DFT results

| Crystal | Space group | Theory | Result |
|---|---|---|---|
| Li2SrPaCl8 | Cmmm | r²SCAN+rVV10 | magnitude of ms(Pa) with SOC 0.85 μB; total ms (with SOC) 0.93 μB per formula unit |
| Cu2PuCl8 | P-1 | r²SCAN+rVV10 | magnitude of ms(Cu) with SOC 0.56 μB; magnitude of ms(Pu) with SOC 3.62 μB; total ms (with SOC) 1.86 μB per formula unit |